We ran r²SCAN+rVV10 on Zn4As8O7 [#143] and found that its bulk elastic modulus is 30 GPa.

When τ-MnAl [P4/mmm] is calculated with r2SCAN meta-GGA, the bulk elastic modulus is 97 GPa.

We ran r2SCAN meta-GGA on LiSiBO4 [I-4] and found that its bulk elastic modulus is 102 GPa.

When Rb8AuIn11 [R-3c] is calculated with r2SCAN meta-GGA, the bulk elastic modulus is 13 GPa.